Co3In4 (space group R-3m) | r²SCAN | states at the Fermi level per eV per atom of its element (Co 3d) 1.03 | states at the Fermi level per eV per atom of its element (In 5s) 0.033 | states at the Fermi level per eV per atom of its element (In 5p) 0.16
BiNSr4Te (space group Cmcm, No. 63) | r2SCAN+rVV10 | energy above hull 32 meV/atom | cohesive energy 3.86 eV/atom | density 5.29 g/cm³ | formation energy with spin-orbit coupling -1.332 eV/atom
Ni4Y3Zn2 (space group C2/m, No. 12) | r²SCAN | plasma frequency 3.53 eV | rms Fermi velocity 3.61 ×10⁵ m/s | resistivity times mean free path 15.2 ×10⁻¹⁶ Ω m² | lowest plasma frequency 2.75 eV | highest plasma frequency 4.35 eV | resistivity times mean free path along best axis 10.8 ×10⁻¹⁶ Ω m²
EuAuAs (space group P63/mmc) | r²SCAN | mean Bader charge (Eu) 1.43 e | mean Bader charge (Au) -0.71 e | mean Bader charge (As) -0.72 e
C20H8Br2O2 (space group P21/c, No. 14) | r2SCAN+rVV10 shifted to the HSE06 gap | computed onset above band gap 0.02 eV | onset of direct absorption at 10 per μm 3.33 eV | direct absorption at 589 nm 1.4 per μm | efficiency of an ideal solar cell 0.5 μm thick by direct absorption 18.3 %
Ag3Sc4Zn (space group P4/mmm, No. 123) | r²SCAN | bulk modulus 87 GPa
CdF4Na2 (space group Pbam, No. 55) | r²SCAN | formation energy -2.7 eV/atom
Ga4La2Pt3Sc (space group P-4m2, No. 115) | r²SCAN | width of hyperbolic range 0.00 eV | mean interband ε2 from 800 to 2500 nm 36
ordered Hf0.5Zr1.5Sb (space group P-4m2, No. 115) | r²SCAN | formation energy -0.7 eV/atom
Au2CaIn3 (space group Pmc21, No. 26) | r²SCAN | mean Bader charge (Ca) 1.42 e | mean Bader charge (Au) -1.21 e | mean Bader charge (In) 0.34 e
GaScZnZr (space group F-43m, No. 216) | r²SCAN | plasma frequency 2.49 eV | rms Fermi velocity 3.49 ×10⁵ m/s | resistivity times mean free path 31.7 ×10⁻¹⁶ Ω m²
Gd3NbO7 (space group P-1) | r²SCAN | effective density of valence states at 300 K 1.1e+20 per cm³ | distance to the next valence band of its spin 0.05 eV | distance to the valence top of the other spin 0.13 eV